Calculated properties

PET-MAD-S 1.6+D3(BJ) (machine-learned potential) run on monoclinic MgCd5S6 (space group Cm), biaxial ε∥ = -1.2%, (010) plane finished: V/N = 24.2 Å^3/atom